First-principles data

We ran DFT (PBEsol) on the (010) surface of Si3CSn2 [Imm2] (11.8 Å film) and found that its surface energy is 1.11 J/m².

We ran DFT (PBEsol) on the RhCo2(001) surface [Immm, no. 71] (11.5 Å thick) and found that its surface energy is 2.66 J/m².

When the CoNi2Al3(10-10) surface [P-3m1, no. 164] (3.5 Å thick) is calculated with DFT-LDA (remark: doubtful: it includes the strain energy of another functional's geometry), the surface energy is 2.47 J/m².

When the ordered GaAs0.5Sb0.5(11-20) surface [P3m1, no. 156] (4.2 Å thick) is calculated with DFT (PBE), the surface energy is 0.33 J/m².

When the Hg3ZnSe2Te2(010) surface [Cm, no. 8] (10.9 Å thick) is calculated with MACE-MPA-0 (machine-learned potential), the surface energy is 0.09 J/m².

When the CdSiCTe(11-20) surface [R3m, no. 160] (5.8 Å thick) is calculated with DFT-LDA (remark: doubtful: it includes the strain energy of another functional's geometry), the surface energy is 0.64 J/m².

We ran PET-OMat-S (machine-learned potential) on the (100) surface of LaBiOSe2 [P4/nmm] (6.2 Å film) and found that its surface energy is 0.57 J/m².

When the GeS(11-20) surface [R3m, no. 160] (5.6 Å thick) is calculated with BLYP (remark: doubtful: it includes the strain energy of another functional's geometry), the surface energy is 0.08 J/m².

We ran r2SCAN meta-GGA on the InAl2AsSb2(11-20) surface [P3m1, no. 156] (8.7 Å thick) (remark: doubtful: it includes the strain energy of another functional's geometry) and found that its surface energy is 0.50 J/m².

When the zinc-blende AlAs(110) surface (4.1 Å thick) is calculated with DFT (PBEsol) (remark: doubtful: it includes the strain energy of another functional's geometry), the surface energy is 0.67 J/m².

When the (11-20) surface of MoN [P63/mmc] (5.7 Å film) is calculated with PET-OMat-S (machine-learned potential), the surface energy is 1.92 J/m².

We ran SCAN on the bcc Mo(111) surface (4.5 Å thick) (remark: doubtful: it includes the strain energy of another functional's geometry) and found that its surface energy is 3.15 J/m². As measured, Mo (Im-3m) has a mean surface energy of 2.6 J/m².

We ran revPBE on the CuPt-ordered InAs0.5Sb0.5(11-20) surface [R3m, no. 160] (9.1 Å thick) (remark: doubtful: it includes the strain energy of another functional's geometry) and found that its surface energy is 0.29 J/m².

We ran DFT (PBE) on the In3As2Sb(100) surface [Imm2, no. 44] (4.5 Å thick) and found that its surface energy is 0.32 J/m².

When the orthorhombic TiNiSi(100) surface (6.1 Å thick) is calculated with DFT (PBE) (remark: doubtful: it includes the strain energy of another functional's geometry), the surface energy is 2.67 J/m².

We ran SevenNet-0 (machine-learned potential) on the Co2Ni(0001) surface [P-3m1, no. 164] (12.0 Å thick) and found that its surface energy is 1.85 J/m².

When the Te-I(0001) surface (13.9 Å thick) is calculated with rSCAN (remark: doubtful: it includes the strain energy of another functional's geometry), the surface energy is 0.52 J/m².

We ran PET-OMat-S (machine-learned potential) on the ordered Mg0.5Zn0.5O(11-20) surface [P3m1, no. 156] (6.5 Å thick) and found that its surface energy is 1.12 J/m².

We ran DFT (PBE) on the Al2Cu(001) surface [C2/m, no. 12] (9.0 Å thick) and found that its surface energy is 0.71 J/m².

We ran BLYP on the MnPtSb(110) surface [F-43m, no. 216] (4.4 Å thick) (remark: doubtful: it includes the strain energy of another functional's geometry) and found that its surface energy is 0.71 J/m².

When the (111) surface of NaTl-type LiCd [Fd-3m] (15.5 Å film) is calculated with DFT (PBEsol) (remark: doubtful: it includes the strain energy of another functional's geometry), the surface energy is 0.69 J/m².

When the (010) surface plane of hydrophilite (CaCl2) (9.6 Å thick) is calculated with DFT (PBE) (remark: doubtful: it includes the strain energy of another functional's geometry), the surface energy is 0.24 J/m².

We ran DFT (PBEsol) on the ilmenite-type MgGeO3(11-20) surface [R-3, no. 148] (9.9 Å thick) and found that its surface energy is 1.52 J/m².

When the RuIr5(100) surface [C2/m, no. 12] (6.6 Å thick) is calculated with r2SCAN meta-GGA (remark: doubtful: it includes the strain energy of another functional's geometry), the surface energy is 2.55 J/m².